Calculated properties

InCuMgTeS$_2$ in Cm; hybrid DFT (HSE06) (remark: doubtful: it includes the strain energy of another functional's geometry); mixing enthalpy with respect to Cm MgCuInTe$_3$ and Cm MgCuInS$_3$ 23.01 meV atom⁻¹